First-principles data

* TbCu₄In in F-43m, #216, (1 1 0) facet, outermost layer 2 Cu, subsurface TbCu₂In: DFT-r2SCAN work function 4.33 eV
* Sc3Ni2Zn3 in P-62m, (11-21) surface, ending in 2 Ni over 2 Sc: DFT-r2SCAN work function 3.71 eV